{"formula": "α-Al2O3", "case": "Zn_Al, net spin moment: 2 μB for charge +1, 1 μB for charge 0", "xc": "HSE", "remark": "such values missed their lab check", "Franck–Condon relaxation energy in charge state +1 after a vertical transition from charge state 0 [eV]": 0.71, "S_HR in charge state +1, from the geometry of charge state 0": 9.6, "energy of the effective phonon mode at charge +1, 1D configuration coordinate for the +1/0 transition [meV]": 54, "Franck–Condon relaxation energy in charge state 0 after a vertical transition from charge state +1 [eV]": 0.79, "S_HR in charge state 0, from the geometry of charge state +1": 10, "energy of the effective phonon mode at charge 0, 1D configuration coordinate for the +1/0 transition [meV]": 60}
{"formula": "gas-phase ligand-exchange reaction AlH(CH3)2 + SiF4 → AlH(CH3)F + SiF3CH3", "xc": "PBE0-D3(BJ)//ωB97X-D3(BJ)", "remark": "not checked against measurements", "ΔH‡ (298 K, singlet path, vs. separated reactants) [kJ mol⁻¹]": 26.9}